DFT results

AlTa2C MAX phase, Zr at the Ta position, with 6.25% zirconium by r²SCAN -> lattice parameter a 3.087 angstrom, length of lattice vector c 13.98 angstrom, ⟨d_NN⟩ (dopant site, 3-fold coordination) 2.255 angstrom, change in average atomic volume 1.093 %
Pt5Rh2Ru7 (space group No. 156), Fe at the Rh position (next to 3 Pt, 6 Rh and 3 Ru), with 16.7% iron by r²SCAN -> lattice parameter a 2.726 angstrom, length of lattice vector c 30.89 angstrom, ⟨d_NN⟩ (dopant site, 12-fold coordination) 2.691 angstrom, change in average atomic volume -0.211 %
ordered Cs0.2Rb0.8I (space group No. 166), Tl at the Rb position (site 2 of 2), 1 out of 12 by r²SCAN -> lattice parameter a 5.265 angstrom, length of lattice vector c 64.64 angstrom, ⟨d_NN⟩ (dopant site, 6-fold coordination) 3.606 angstrom, change in average atomic volume -0.968 %
Nb3Sb2Te5 (space group I-43m) by r²SCAN -> lattice parameter a 9.894 angstrom
NbLi2O3 (space group No. 12), Zn at the Li position (site 3 of 3), 1 out of 12 by r²SCAN -> lattice parameter a 5.227 angstrom, lattice parameter b 8.811 angstrom, length of lattice vector c 5.229 angstrom, ⟨d_NN⟩ (dopant site, 6-fold coordination) 2.119 angstrom, change in average atomic volume 0.401 %
Mg2NF (space group No. 141), P at the N position, 1 out of 10 by HSE -> lattice parameter a 4.235 angstrom, length of lattice vector c 10.25 angstrom, ⟨d_NN⟩ (dopant site, 6-fold coordination) 2.389 angstrom, change in average atomic volume 5.194 %
AlNi4U (space group No. 216), In at the Al position, 1 out of 4 by r²SCAN -> lattice parameter a 6.852 angstrom, ⟨d_NN⟩ (dopant site, 16-fold coordination) 2.906 angstrom, change in average atomic volume 1.577 %
Ta7Nb5 (space group Cmmm), V substituting for Nb (site 3 of 3), 1 in 10 by r²SCAN -> lattice parameter a 6.600 angstrom, lattice parameter b 19.73 angstrom, length of lattice vector c 3.293 angstrom, ⟨d_NN⟩ (dopant site, 8-fold coordination) 2.811 angstrom, change in average atomic volume -0.995 %
In2Zn3Se6 (space group No. 146), S at the Se position (site 1 of 4), 1 out of 18 by r²SCAN -> lattice parameter a 6.982 angstrom, length of lattice vector c 19.92 angstrom, ⟨d_NN⟩ (dopant site, 4-fold coordination) 2.450 angstrom, change in average atomic volume -1.024 %
hexagonal chromium disilicide by r²SCAN -> lattice parameter a 4.366 angstrom, length of lattice vector c 6.316 angstrom, density 5.167 g/cm^3, average nearest-neighbor distance ⟨d_NN⟩ 2.453 angstrom, shortest interatomic distance d_min 2.452 angstrom; vs observed: a = 4.431 Å (C40 type, 298 K), density 4910 kg/m³ (C40)
IrTaSi (space group No. 62), Mn at the Ta position, 1 out of 8 by r²SCAN -> lattice parameter a 6.375 angstrom, lattice parameter b 3.797 angstrom, length of lattice vector c 7.255 angstrom, ⟨d_NN⟩ (dopant site, 15-fold coordination) 2.943 angstrom, change in average atomic volume -0.246 %
WTa3S7Se (space group No. 8) by r2SCAN+D3(BJ) -> lattice parameter a 5.715 angstrom, lattice parameter b 3.300 angstrom, length of lattice vector c 24.63 angstrom
ordered Sc0.5In0.375Al0.125N (space group No. 6) by r²SCAN -> lattice parameter a 5.525 angstrom, lattice parameter b 3.194 angstrom, length of lattice vector c 10.57 angstrom
elpasolite-type K2LiFeF6 (space group Fm-3m) by r²SCAN -> lattice parameter a 7.984 angstrom
InGa3N2As2 (space group R3m), Si substituting for N (next to 3 Ga and 1 In), 1 in 8 by r²SCAN -> lattice parameter a 3.668 angstrom, length of lattice vector c 37.81 angstrom, ⟨d_NN⟩ (dopant site, 4-fold coordination) 2.405 angstrom, change in average atomic volume 2.890 %
CuSrF4 (space group No. 140), Mn at the Cu position, 1 out of 4 by r²SCAN -> lattice parameter a 5.658 angstrom, length of lattice vector c 10.72 angstrom, ⟨d_NN⟩ (dopant site, 4-fold coordination) 2.047 angstrom, change in average atomic volume 1.111 %